Relaxed structures from a DFT study of GeH4 adsorbed on fluorinated rutile TiO2(110), with 5.2 terminal F and 5.2 bridging F per nm²

They can include metastable forms and reference structures, such as a clean host or a free molecule. Learned potentials proposed many of the starting structures, and made any amorphous part.

A slab (F12GeH16O72Ti36), relaxed in r2SCAN+rVV10 with the first 54 atoms held:
137
Lattice="10.9719 0 0 3.3121 10.4601 0 0 0 28" pbc="T T F"
H 0.694 0.504 5
H 3.074 2.247 5
H 5.455 3.991 5
H 7.835 5.734 5
H 10.216 7.477 5
H 12.597 9.221 5
H 6.2 1.511 5.433
O 2.484 1.582 5.391
O 4.865 3.325 5.391
H 8.581 3.255 5.433
H 10.962 4.998 5.433
O 7.245 5.068 5.391
H 2.371 6.741 5.433
O 9.626 6.812 5.391
H 4.751 8.485 5.433
O 12.007 8.555 5.391
H 7.132 10.228 5.433
O 3.415 10.299 5.391
O 6.676 0.872 6.001
O 9.057 2.615 6.001
O 11.438 4.358 6.001
O 2.846 6.102 6.001
O 5.227 7.845 6.001
O 7.608 9.588 6.001
Ti 0 0 7.27
Ti 5.486 0 7.27
O 9.032 0.152 7.27
O 4.321 1.591 7.27
Ti 2.381 1.743 7.27
Ti 7.867 1.743 7.27
O 11.413 1.895 7.27
O 6.701 3.335 7.27
Ti 4.761 3.487 7.27
Ti 10.247 3.487 7.27
O 2.821 3.639 7.27
O 9.082 5.078 7.27
Ti 1.656 5.23 7.27
Ti 7.142 5.23 7.27
O 5.202 5.382 7.27
O 11.463 6.821 7.27
Ti 4.037 6.973 7.27
Ti 9.523 6.973 7.27
O 7.583 7.125 7.27
O 2.871 8.565 7.27
Ti 6.417 8.717 7.27
Ti 11.903 8.717 7.27
O 9.963 8.869 7.27
O 5.252 10.308 7.27
O 6.676 0.872 8.538
O 9.057 2.615 8.538
O 11.438 4.358 8.538
O 2.846 6.102 8.538
O 5.227 7.845 8.538
O 7.608 9.588 8.538
O 2.405 1.734 9.28
O 4.786 3.477 9.28
O 7.168 5.22 9.28
O 9.548 6.964 9.28
O 11.928 8.706 9.28
O 3.337 10.451 9.28
O 8.619 0.722 10.527
Ti 6.678 0.853 10.498
O 4.76 0.998 10.545
O 11 2.466 10.529
Ti 9.06 2.594 10.499
O 7.141 2.741 10.545
O 2.409 4.209 10.529
Ti 11.44 4.339 10.498
O 9.522 4.484 10.545
O 4.79 5.953 10.528
Ti 2.85 6.081 10.499
O 11.903 6.228 10.545
O 7.17 7.696 10.529
Ti 5.229 7.826 10.499
O 3.311 7.971 10.545
O 9.551 9.439 10.529
Ti 7.612 9.567 10.499
O 5.692 9.714 10.545
Ti 1.158 0.825 10.57
Ti 3.539 2.568 10.573
Ti 5.919 4.312 10.573
Ti 8.299 6.054 10.573
Ti 10.683 7.8 10.568
Ti 13.062 9.542 10.578
O 2.394 1.738 11.821
O 4.774 3.483 11.821
O 7.153 5.227 11.821
O 9.537 6.968 11.822
O 11.915 8.714 11.822
O 3.324 10.455 11.821
O 6.696 0.855 12.521
O 9.075 2.595 12.521
O 11.456 4.342 12.52
O 2.868 6.085 12.52
O 5.246 7.828 12.521
O 7.627 9.571 12.52
Ti 5.45 0.057 13.713
Ti 7.833 1.796 13.713
Ti 10.211 3.543 13.711
Ti 12.593 5.286 13.711
Ti 4.003 7.027 13.713
Ti 6.381 8.773 13.713
O 9.028 0.166 13.811
O 4.358 1.555 13.766
O 11.41 1.91 13.808
O 6.738 3.296 13.77
O 2.819 3.653 13.808
O 9.114 5.035 13.759
O 5.201 5.397 13.811
O 11.505 6.785 13.76
O 7.582 7.141 13.816
O 2.907 8.526 13.77
O 9.958 8.882 13.815
O 5.286 10.269 13.766
Ti 10.947 0.043 13.904
Ti 2.353 1.789 13.9
Ti 4.736 3.529 13.904
Ti 7.117 5.271 13.907
Ti 9.496 7.018 13.889
Ti 11.879 8.758 13.907
F 6.686 0.867 15.019
F 9.069 2.609 15.019
F 11.447 4.355 15.017
F 2.857 6.095 15.019
F 5.237 7.84 15.019
F 7.609 9.597 15.014
F 9.603 6.876 15.64
F 2.435 1.681 15.651
F 4.811 3.429 15.654
F 7.198 5.17 15.657
F 11.954 8.655 15.657
F 3.363 10.404 15.654
H 7.306 7.827 17.242
H 9.309 9.296 17.302
Ge 8.412 8.384 18.128
H 9.233 7.24 18.695
H 7.788 9.187 19.259

A slab (F12GeH16O72Ti36), relaxed in r2SCAN+rVV10 with the first 54 atoms held:
137
Lattice="10.9719 0 0 3.3121 10.4601 0 0 0 28" pbc="T T F"
H 0.694 0.504 5
H 3.074 2.247 5
H 5.455 3.991 5
H 7.835 5.734 5
H 10.216 7.477 5
H 12.597 9.221 5
H 6.2 1.511 5.433
O 2.484 1.582 5.391
O 4.865 3.325 5.391
H 8.581 3.255 5.433
H 10.962 4.998 5.433
O 7.245 5.068 5.391
H 2.371 6.741 5.433
O 9.626 6.812 5.391
H 4.751 8.485 5.433
O 12.007 8.555 5.391
H 7.132 10.228 5.433
O 3.415 10.299 5.391
O 6.676 0.872 6.001
O 9.057 2.615 6.001
O 11.438 4.358 6.001
O 2.846 6.102 6.001
O 5.227 7.845 6.001
O 7.608 9.588 6.001
Ti 0 0 7.27
Ti 5.486 0 7.27
O 9.032 0.152 7.27
O 4.321 1.591 7.27
Ti 2.381 1.743 7.27
Ti 7.867 1.743 7.27
O 11.413 1.895 7.27
O 6.701 3.335 7.27
Ti 4.761 3.487 7.27
Ti 10.247 3.487 7.27
O 2.821 3.639 7.27
O 9.082 5.078 7.27
Ti 1.656 5.23 7.27
Ti 7.142 5.23 7.27
O 5.202 5.382 7.27
O 11.463 6.821 7.27
Ti 4.037 6.973 7.27
Ti 9.523 6.973 7.27
O 7.583 7.125 7.27
O 2.871 8.565 7.27
Ti 6.417 8.717 7.27
Ti 11.903 8.717 7.27
O 9.963 8.869 7.27
O 5.252 10.308 7.27
O 6.676 0.872 8.538
O 9.057 2.615 8.538
O 11.438 4.358 8.538
O 2.846 6.102 8.538
O 5.227 7.845 8.538
O 7.608 9.588 8.538
O 2.405 1.733 9.28
O 4.787 3.478 9.28
O 7.167 5.22 9.28
O 9.548 6.964 9.28
O 11.929 8.707 9.28
O 3.337 10.451 9.28
O 8.619 0.723 10.529
Ti 6.678 0.853 10.498
O 4.76 0.998 10.545
O 11 2.466 10.529
Ti 9.06 2.594 10.5
O 7.141 2.741 10.545
O 2.408 4.209 10.528
Ti 11.44 4.338 10.498
O 9.522 4.485 10.544
O 4.789 5.953 10.529
Ti 2.849 6.081 10.498
O 11.902 6.228 10.545
O 7.17 7.696 10.529
Ti 5.229 7.826 10.499
O 3.311 7.971 10.545
O 9.551 9.44 10.528
Ti 7.611 9.567 10.499
O 5.692 9.715 10.545
Ti 1.16 0.826 10.569
Ti 3.539 2.568 10.577
Ti 5.919 4.312 10.571
Ti 8.3 6.055 10.573
Ti 10.68 7.798 10.574
Ti 13.059 9.541 10.572
O 2.392 1.741 11.821
O 4.773 3.482 11.821
O 7.155 5.225 11.821
O 9.535 6.97 11.821
O 11.915 8.714 11.821
O 3.326 10.454 11.822
O 6.695 0.855 12.521
O 9.076 2.598 12.521
O 11.457 4.342 12.521
O 2.865 6.082 12.52
O 5.246 7.829 12.52
O 7.629 9.571 12.52
Ti 5.452 0.054 13.713
Ti 7.83 1.8 13.713
Ti 10.212 3.544 13.713
Ti 12.594 5.284 13.712
Ti 4.001 7.029 13.711
Ti 6.382 8.773 13.711
O 9.032 0.168 13.816
O 4.357 1.553 13.77
O 11.407 1.908 13.816
O 6.735 3.296 13.766
O 2.818 3.652 13.81
O 9.12 5.042 13.766
O 5.199 5.396 13.808
O 11.499 6.783 13.77
O 7.58 7.14 13.808
O 2.904 8.522 13.76
O 9.962 8.884 13.81
O 5.294 10.272 13.76
Ti 10.946 0.044 13.89
Ti 2.356 1.785 13.907
Ti 4.735 3.53 13.904
Ti 7.115 5.275 13.9
Ti 9.497 7.017 13.904
Ti 11.879 8.759 13.907
F 6.686 0.867 15.019
F 9.058 2.624 15.014
F 11.448 4.354 15.019
F 2.858 6.096 15.019
F 5.236 7.842 15.017
F 7.619 9.582 15.019
F 3.392 10.363 15.641
F 2.431 1.682 15.657
F 4.812 3.431 15.654
F 7.196 5.168 15.651
F 9.572 6.916 15.654
F 11.958 8.658 15.657
H 8.764 0.865 17.254
H 10.77 2.33 17.301
Ge 9.875 1.422 18.132
H 10.695 0.278 18.7
H 9.258 2.23 19.264

A slab (F12GeH16O72Ti36), relaxed in r2SCAN+rVV10 with the first 54 atoms held:
137
Lattice="10.9719 0 0 3.3121 10.4601 0 0 0 28" pbc="T T F"
H 0.694 0.504 5
H 3.074 2.247 5
H 5.455 3.991 5
H 7.835 5.734 5
H 10.216 7.477 5
H 12.597 9.221 5
H 6.2 1.511 5.433
O 2.484 1.582 5.391
O 4.865 3.325 5.391
H 8.581 3.255 5.433
H 10.962 4.998 5.433
O 7.245 5.068 5.391
H 2.371 6.741 5.433
O 9.626 6.812 5.391
H 4.751 8.485 5.433
O 12.007 8.555 5.391
H 7.132 10.228 5.433
O 3.415 10.299 5.391
O 6.676 0.872 6.001
O 9.057 2.615 6.001
O 11.438 4.358 6.001
O 2.846 6.102 6.001
O 5.227 7.845 6.001
O 7.608 9.588 6.001
Ti 0 0 7.27
Ti 5.486 0 7.27
O 9.032 0.152 7.27
O 4.321 1.591 7.27
Ti 2.381 1.743 7.27
Ti 7.867 1.743 7.27
O 11.413 1.895 7.27
O 6.701 3.335 7.27
Ti 4.761 3.487 7.27
Ti 10.247 3.487 7.27
O 2.821 3.639 7.27
O 9.082 5.078 7.27
Ti 1.656 5.23 7.27
Ti 7.142 5.23 7.27
O 5.202 5.382 7.27
O 11.463 6.821 7.27
Ti 4.037 6.973 7.27
Ti 9.523 6.973 7.27
O 7.583 7.125 7.27
O 2.871 8.565 7.27
Ti 6.417 8.717 7.27
Ti 11.903 8.717 7.27
O 9.963 8.869 7.27
O 5.252 10.308 7.27
O 6.676 0.872 8.538
O 9.057 2.615 8.538
O 11.438 4.358 8.538
O 2.846 6.102 8.538
O 5.227 7.845 8.538
O 7.608 9.588 8.538
O 2.404 1.735 9.28
O 4.785 3.479 9.28
O 7.166 5.222 9.28
O 9.547 6.966 9.28
O 11.927 8.709 9.28
O 3.336 10.452 9.28
O 8.618 0.724 10.531
Ti 6.677 0.854 10.498
O 4.759 0.999 10.542
O 10.999 2.467 10.531
Ti 9.059 2.596 10.498
O 7.14 2.742 10.543
O 2.408 4.21 10.531
Ti 11.439 4.34 10.498
O 9.521 4.486 10.542
O 4.788 5.954 10.531
Ti 2.848 6.083 10.498
O 11.902 6.229 10.542
O 7.169 7.697 10.531
Ti 5.228 7.827 10.499
O 3.31 7.972 10.542
O 9.55 9.441 10.532
Ti 7.61 9.569 10.498
O 5.691 9.716 10.542
Ti 1.159 0.827 10.569
Ti 3.538 2.569 10.577
Ti 5.918 4.313 10.57
Ti 8.299 6.056 10.574
Ti 10.68 7.799 10.573
Ti 13.06 9.542 10.573
O 2.394 1.737 11.821
O 4.774 3.48 11.821
O 7.155 5.225 11.821
O 9.536 6.968 11.821
O 11.918 8.71 11.821
O 3.325 10.455 11.821
O 6.689 0.862 12.521
O 9.071 2.605 12.521
O 11.452 4.35 12.521
O 2.86 6.091 12.521
O 5.241 7.837 12.521
O 7.621 9.578 12.522
Ti 5.45 0.057 13.712
Ti 7.83 1.8 13.712
Ti 10.211 3.544 13.712
Ti 12.593 5.286 13.714
Ti 4 7.031 13.712
Ti 6.382 8.773 13.715
O 9.023 0.17 13.797
O 4.353 1.555 13.776
O 11.409 1.916 13.797
O 6.735 3.3 13.774
O 2.815 3.657 13.804
O 9.116 5.043 13.774
O 5.196 5.399 13.8
O 11.498 6.787 13.775
O 7.579 7.144 13.802
O 2.908 8.532 13.778
O 9.959 8.887 13.804
O 5.284 10.272 13.782
Ti 10.942 0.049 13.893
Ti 2.353 1.788 13.907
Ti 4.734 3.533 13.903
Ti 7.113 5.276 13.901
Ti 9.495 7.018 13.903
Ti 11.875 8.762 13.905
F 6.687 0.867 15.019
F 9.068 2.609 15.019
F 11.447 4.354 15.02
F 2.857 6.097 15.02
F 5.245 7.827 15.014
F 7.621 9.582 15.02
F 3.333 10.441 15.65
F 2.417 1.704 15.658
F 4.804 3.442 15.654
F 7.182 5.187 15.653
F 9.565 6.928 15.655
F 11.947 8.675 15.656
H 5.695 9.541 17.263
H 3.685 8.091 17.431
Ge 4.592 9.05 18.189
H 3.782 10.234 18.685
H 5.218 8.321 19.368

A slab (F12GeH16O72Ti36), relaxed in r2SCAN+rVV10 with the first 54 atoms held:
137
Lattice="10.9719 0 0 3.3121 10.4601 0 0 0 28" pbc="T T F"
H 0.694 0.504 5
H 3.074 2.247 5
H 5.455 3.991 5
H 7.835 5.734 5
H 10.216 7.477 5
H 12.597 9.221 5
H 6.2 1.511 5.433
O 2.484 1.582 5.391
O 4.865 3.325 5.391
H 8.581 3.255 5.433
H 10.962 4.998 5.433
O 7.245 5.068 5.391
H 2.371 6.741 5.433
O 9.626 6.812 5.391
H 4.751 8.485 5.433
O 12.007 8.555 5.391
H 7.132 10.228 5.433
O 3.415 10.299 5.391
O 6.676 0.872 6.001
O 9.057 2.615 6.001
O 11.438 4.358 6.001
O 2.846 6.102 6.001
O 5.227 7.845 6.001
O 7.608 9.588 6.001
Ti 0 0 7.27
Ti 5.486 0 7.27
O 9.032 0.152 7.27
O 4.321 1.591 7.27
Ti 2.381 1.743 7.27
Ti 7.867 1.743 7.27
O 11.413 1.895 7.27
O 6.701 3.335 7.27
Ti 4.761 3.487 7.27
Ti 10.247 3.487 7.27
O 2.821 3.639 7.27
O 9.082 5.078 7.27
Ti 1.656 5.23 7.27
Ti 7.142 5.23 7.27
O 5.202 5.382 7.27
O 11.463 6.821 7.27
Ti 4.037 6.973 7.27
Ti 9.523 6.973 7.27
O 7.583 7.125 7.27
O 2.871 8.565 7.27
Ti 6.417 8.717 7.27
Ti 11.903 8.717 7.27
O 9.963 8.869 7.27
O 5.252 10.308 7.27
O 6.676 0.872 8.538
O 9.057 2.615 8.538
O 11.438 4.358 8.538
O 2.846 6.102 8.538
O 5.227 7.845 8.538
O 7.608 9.588 8.538
O 2.405 1.735 9.28
O 4.786 3.478 9.28
O 7.166 5.221 9.28
O 9.547 6.965 9.28
O 11.928 8.708 9.28
O 3.336 10.451 9.28
O 8.618 0.723 10.53
Ti 6.678 0.852 10.498
O 4.76 0.998 10.543
O 10.999 2.466 10.529
Ti 9.059 2.596 10.498
O 7.141 2.742 10.544
O 2.408 4.21 10.53
Ti 11.439 4.338 10.498
O 9.521 4.485 10.543
O 4.789 5.954 10.53
Ti 2.848 6.083 10.497
O 11.902 6.229 10.544
O 7.169 7.697 10.53
Ti 5.229 7.826 10.499
O 3.311 7.972 10.543
O 9.55 9.44 10.53
Ti 7.61 9.569 10.498
O 5.691 9.715 10.544
Ti 1.157 0.825 10.574
Ti 3.537 2.569 10.573
Ti 5.919 4.312 10.573
Ti 8.299 6.055 10.573
Ti 10.68 7.798 10.574
Ti 13.061 9.542 10.572
O 2.393 1.738 11.822
O 4.774 3.482 11.821
O 7.155 5.225 11.822
O 9.535 6.968 11.821
O 11.916 8.712 11.821
O 3.325 10.456 11.822
O 6.691 0.857 12.52
O 9.074 2.603 12.521
O 11.452 4.343 12.52
O 2.865 6.09 12.52
O 5.244 7.832 12.522
O 7.624 9.575 12.522
Ti 5.45 0.056 13.713
Ti 7.83 1.799 13.71
Ti 10.211 3.541 13.715
Ti 12.594 5.288 13.706
Ti 4.002 7.03 13.715
Ti 6.382 8.773 13.712
O 9.028 0.169 13.805
O 4.356 1.555 13.771
O 11.408 1.913 13.811
O 6.736 3.298 13.77
O 2.817 3.655 13.804
O 9.117 5.041 13.776
O 5.198 5.399 13.806
O 11.498 6.785 13.769
O 7.579 7.142 13.807
O 2.907 8.528 13.772
O 9.959 8.885 13.806
O 5.287 10.272 13.773
Ti 10.945 0.045 13.905
Ti 2.354 1.788 13.905
Ti 4.734 3.532 13.902
Ti 7.115 5.275 13.904
Ti 9.496 7.017 13.904
Ti 11.876 8.762 13.902
F 6.687 0.867 15.019
F 9.062 2.607 15.017
F 11.453 4.357 15.014
F 2.856 6.096 15.018
F 5.238 7.84 15.021
F 7.618 9.584 15.02
F 2.432 1.693 15.655
F 4.807 3.435 15.653
F 7.186 5.178 15.656
F 9.572 6.926 15.656
F 11.95 8.664 15.653
F 3.358 10.404 15.655
H 11.013 2.412 17.265
H 9.58 4.436 17.357
Ge 10.733 3.7 18.026
H 11.974 4.579 17.996
H 10.366 3.374 19.463

A slab (F12GeH16O72Ti36), relaxed in r2SCAN+rVV10 with the first 54 atoms held:
137
Lattice="10.9719 0 0 3.3121 10.4601 0 0 0 28" pbc="T T F"
H 0.694 0.504 5
H 3.074 2.247 5
H 5.455 3.991 5
H 7.835 5.734 5
H 10.216 7.477 5
H 12.597 9.221 5
H 6.2 1.511 5.433
O 2.484 1.582 5.391
O 4.865 3.325 5.391
H 8.581 3.255 5.433
H 10.962 4.998 5.433
O 7.245 5.068 5.391
H 2.371 6.741 5.433
O 9.626 6.812 5.391
H 4.751 8.485 5.433
O 12.007 8.555 5.391
H 7.132 10.228 5.433
O 3.415 10.299 5.391
O 6.676 0.872 6.001
O 9.057 2.615 6.001
O 11.438 4.358 6.001
O 2.846 6.102 6.001
O 5.227 7.845 6.001
O 7.608 9.588 6.001
Ti 0 0 7.27
Ti 5.486 0 7.27
O 9.032 0.152 7.27
O 4.321 1.591 7.27
Ti 2.381 1.743 7.27
Ti 7.867 1.743 7.27
O 11.413 1.895 7.27
O 6.701 3.335 7.27
Ti 4.761 3.487 7.27
Ti 10.247 3.487 7.27
O 2.821 3.639 7.27
O 9.082 5.078 7.27
Ti 1.656 5.23 7.27
Ti 7.142 5.23 7.27
O 5.202 5.382 7.27
O 11.463 6.821 7.27
Ti 4.037 6.973 7.27
Ti 9.523 6.973 7.27
O 7.583 7.125 7.27
O 2.871 8.565 7.27
Ti 6.417 8.717 7.27
Ti 11.903 8.717 7.27
O 9.963 8.869 7.27
O 5.252 10.308 7.27
O 6.676 0.872 8.538
O 9.057 2.615 8.538
O 11.438 4.358 8.538
O 2.846 6.102 8.538
O 5.227 7.845 8.538
O 7.608 9.588 8.538
O 2.394 1.73 9.297
O 4.786 3.481 9.296
O 7.169 5.228 9.308
O 9.54 6.965 9.322
O 11.922 8.71 9.322
O 3.323 10.446 9.309
Ti 3.589 2.608 10.411
Ti 1.117 0.796 10.532
Ti 6.689 0.867 10.476
O 4.751 1.014 10.543
O 11.008 2.462 10.54
Ti 9.071 2.606 10.48
O 7.136 2.753 10.548
O 2.419 4.199 10.537
Ti 11.451 4.348 10.481
Ti 6.062 4.418 10.53
O 4.795 5.946 10.54
Ti 2.861 6.092 10.481
Ti 5.24 7.834 10.48
Ti 10.731 7.84 10.533
Ti 7.617 9.581 10.476
O 5.686 9.726 10.548
O 8.621 0.722 10.553
O 9.52 4.492 10.562
O 11.902 6.233 10.558
O 7.174 7.697 10.553
O 3.308 7.978 10.562
O 9.551 9.443 10.55
Ti 8.395 6.127 10.666
Ti 13.069 9.549 10.668
O 2.41 1.741 11.838
O 4.768 3.468 11.835
O 0.024 0.002 11.854
O 7.147 5.218 11.854
O 9.54 6.971 11.863
O 11.915 8.71 11.863
O 6.683 0.877 12.531
O 9.075 2.606 12.537
O 11.456 4.341 12.533
O 2.868 6.088 12.532
O 5.241 7.835 12.536
O 7.612 9.592 12.531
Ti 2.389 1.733 13.629
Ti 4.782 3.487 13.626
Ti 7.901 1.721 13.728
Ti 10.253 3.498 13.731
Ti 1.669 5.224 13.723
Ti 4.035 6.982 13.73
Ti 6.44 8.686 13.728
Ti 8.827 10.432 13.702
O 9.037 0.179 13.837
O 2.826 3.643 13.847
O 9.107 5.04 13.839
O 11.497 6.788 13.832
O 7.568 7.138 13.838
O 2.913 8.539 13.84
O 9.957 8.891 13.826
O 4.342 1.576 13.899
O 11.442 1.919 13.87
O 6.706 3.297 13.861
O 5.184 5.372 13.864
O 5.299 10.302 13.865
Ti 0.033 0.006 13.994
Ti 7.14 5.211 13.987
Ti 9.542 6.961 13.956
Ti 11.921 8.705 13.956
F 6.683 0.861 15.06
F 9.068 2.609 15.058
F 11.458 4.355 15.059
F 2.857 6.089 15.058
F 5.242 7.839 15.057
F 7.628 9.587 15.06
F 9.53 6.976 15.719
F 11.911 8.721 15.719
F 0.028 0 15.757
F 7.144 5.202 15.755
F 2.499 1.808 15.903
F 4.68 3.426 15.877
H 4.823 0.932 16.809
Ge 3.947 2.151 16.843
H 6.86 3.185 17.404
H 6.914 2.561 17.809
H 3.455 2.848 18.086

A slab (F12GeH16O72Ti36, net moment 2 μB), relaxed in r2SCAN+rVV10 with the first 54 atoms held:
137
Lattice="10.9719 0 0 3.3121 10.4601 0 0 0 28" pbc="T T F"
H 0.694 0.504 5
H 3.074 2.247 5
H 5.455 3.991 5
H 7.835 5.734 5
H 10.216 7.477 5
H 12.597 9.221 5
H 6.2 1.511 5.433
O 2.484 1.582 5.391
O 4.865 3.325 5.391
H 8.581 3.255 5.433
H 10.962 4.998 5.433
O 7.245 5.068 5.391
H 2.371 6.741 5.433
O 9.626 6.812 5.391
H 4.751 8.485 5.433
O 12.007 8.555 5.391
H 7.132 10.228 5.433
O 3.415 10.299 5.391
O 6.676 0.872 6.001
O 9.057 2.615 6.001
O 11.438 4.358 6.001
O 2.846 6.102 6.001
O 5.227 7.845 6.001
O 7.608 9.588 6.001
Ti 0 0 7.27
Ti 5.486 0 7.27
O 9.032 0.152 7.27
O 4.321 1.591 7.27
Ti 2.381 1.743 7.27
Ti 7.867 1.743 7.27
O 11.413 1.895 7.27
O 6.701 3.335 7.27
Ti 4.761 3.487 7.27
Ti 10.247 3.487 7.27
O 2.821 3.639 7.27
O 9.082 5.078 7.27
Ti 1.656 5.23 7.27
Ti 7.142 5.23 7.27
O 5.202 5.382 7.27
O 11.463 6.821 7.27
Ti 4.037 6.973 7.27
Ti 9.523 6.973 7.27
O 7.583 7.125 7.27
O 2.871 8.565 7.27
Ti 6.417 8.717 7.27
Ti 11.903 8.717 7.27
O 9.963 8.869 7.27
O 5.252 10.308 7.27
O 6.676 0.872 8.538
O 9.057 2.615 8.538
O 11.438 4.358 8.538
O 2.846 6.102 8.538
O 5.227 7.845 8.538
O 7.608 9.588 8.538
O 2.394 1.731 9.298
O 4.785 3.482 9.297
O 7.169 5.228 9.308
O 9.54 6.966 9.323
O 11.922 8.71 9.323
O 3.323 10.446 9.309
Ti 3.589 2.608 10.412
Ti 1.117 0.796 10.533
Ti 6.688 0.868 10.467
O 4.751 1.015 10.544
O 11.008 2.462 10.542
Ti 9.071 2.606 10.471
O 7.135 2.754 10.549
O 2.418 4.2 10.539
Ti 11.451 4.348 10.471
Ti 6.062 4.418 10.53
O 4.795 5.947 10.541
Ti 2.861 6.093 10.471
Ti 5.24 7.835 10.47
Ti 10.731 7.84 10.534
Ti 7.617 9.582 10.467
O 5.686 9.726 10.549
O 8.62 0.723 10.555
O 9.52 4.493 10.563
O 11.902 6.233 10.559
O 7.174 7.698 10.555
O 3.308 7.978 10.563
O 9.551 9.444 10.552
Ti 8.395 6.127 10.666
Ti 13.068 9.55 10.668
O 2.41 1.742 11.84
O 4.767 3.469 11.836
O 0.023 0.003 11.855
O 7.147 5.218 11.855
O 9.539 6.971 11.864
O 11.915 8.711 11.864
O 6.683 0.878 12.532
O 9.074 2.607 12.538
O 11.456 4.341 12.533
O 2.868 6.088 12.533
O 5.241 7.836 12.537
O 7.611 9.593 12.532
Ti 2.388 1.734 13.63
Ti 4.781 3.488 13.626
Ti 7.899 1.722 13.726
Ti 10.251 3.499 13.729
Ti 1.668 5.226 13.719
Ti 4.034 6.984 13.728
Ti 6.44 8.688 13.725
Ti 8.826 10.434 13.699
O 9.036 0.179 13.839
O 2.826 3.644 13.847
O 9.107 5.04 13.839
O 11.497 6.788 13.832
O 7.568 7.138 13.839
O 2.913 8.539 13.84
O 9.956 8.892 13.827
O 4.342 1.578 13.899
O 11.441 1.92 13.871
O 6.705 3.298 13.862
O 5.184 5.373 13.865
O 5.298 10.303 13.865
Ti 0.032 0.008 13.994
Ti 7.139 5.212 13.986
Ti 9.541 6.963 13.955
Ti 11.921 8.707 13.956
F 6.682 0.862 15.06
F 9.068 2.61 15.059
F 11.458 4.355 15.058
F 2.857 6.088 15.057
F 5.241 7.84 15.057
F 7.627 9.589 15.059
F 9.53 6.975 15.718
F 11.911 8.719 15.718
F 0.028 -0.001 15.758
F 7.143 5.203 15.755
F 2.499 1.808 15.903
F 4.679 3.429 15.877
H 4.821 0.94 16.818
Ge 3.944 2.158 16.845
H 6.799 3.264 17.477
H 6.847 2.652 17.9
H 3.443 2.858 18.083
